Simulation summary

Compound	Space group	System	Method	Remark	Result
Rb4ThMo4O16	C2/c	Nb incorporated on the Mo sublattice, on the 8f position with (x, y, z) = (0.05, 0.25, 0.47)	r2SCAN with HSE06 band edges	further charges may be stable	zero-phonon line energy E_ZPL for capture of an electron by the defect with charge 0 3.77 eV; Franck–Condon shift for electron capture at charge 0 1.69 eV; average vibrational quantum for electron capture by a centre of charge 0 59 meV; classical NMP barrier (e⁻ capture, initial charge state 0) 0.65 eV; photoluminescence peak energy for radiative recombination of a conduction-band electron with the defect in charge state 0 2.09 eV; emission FWHM at 300 K for electron capture in charge state 0 0.82 eV
calcium selenate	I41/a	interstitial Li	r2SCAN with HSE06 band edges	further charges may be stable	transition level ε(+1/0) measured from the VBM 4.29 eV; donor ionization energy (+1/0) 1.48 eV
ordered Ba0.25Sr0.75F2	Pm-3m	missing F atom	DFT-HSE06	-	transition level ε(+1/0) measured from the VBM 7.02 eV; donor ionization energy (+1/0) 1.60 eV; acceptor ionization energy (0/-1) 8.27 eV; transition level ε(0/-1) measured down from the CBM 0.35 eV
Li6NBr3	Ibca	Li vacancy, site 16f at 0.11 0.11 0.46	r2SCAN with HSE06 band edges	-	zero-phonon line energy E_ZPL for capture of an electron by the defect with charge 0 1.78 eV; Franck–Condon shift for electron capture at charge 0 0.74 eV; average vibrational quantum for electron capture by a centre of charge 0 54 meV; Huang–Rhys factor (lower bound) for electron capture in the 0 charge state 13.8; classical NMP barrier (e⁻ capture, initial charge state 0) 0.36 eV; photoluminescence peak energy for radiative recombination of a conduction-band electron with the defect in charge state 0 1.04 eV
α-quartz silicon dioxide	-	defect pair of Hf incorporated on the Si sublattice and a missing Si atom	DFT-r2SCAN	Hf_Si–v_Si(-4) can rearrange into a lower defect; Hf_Si–v_Si(-4) has rearranged away from the named sites; Hf_Si–v_Si(-4) may not be converged; Hf_Si–v_Si can rearrange into a lower defect	metastable transition level ε(-3/-4) measured from the VBM 4.96 eV
MgPd4Cu3	P4/mmm	(101) surface, top layer 2 Pd, then 2 Cu	DFT-r2SCAN	-	electron work function 4.68 eV
BiSbO3	Pnnm	(100) surface, top layer Bi, then Sb, from the bulk band edges	r2SCAN+rVV10	-	VBM depth below vacuum 5.06 eV
Cu2UO2(PO4)2	C2/m	(001) surface, top layer a half layer of Cu, then O	DFT-r2SCAN	-	outward relaxation of surface Cu atoms relative to the slab center -0.79 angstrom
BaZn2Si2O7	Cmcm	antisite Zn on the Ba sublattice, growth conditions most conducive to defect formation	r2SCAN with HSE06 band edges	-	formation energy (E_F = E_g/2) 1.68 eV
V2PdC	R-3m	(10-14) surface, top layer V, then PdC	DFT-r2SCAN	-	electron work function 4.49 eV
(SbxY1−x)2S3 (x = 0.75)	Pnma	random solid solution	r2SCAN+rVV10	-	atomic volume 23.7 Å³/atom
YNiSi3	Cmmm	(010) surface, ending in 2 Si over Ni	DFT-r2SCAN	-	outward relaxation of surface Si atoms relative to the slab center 0.23 angstrom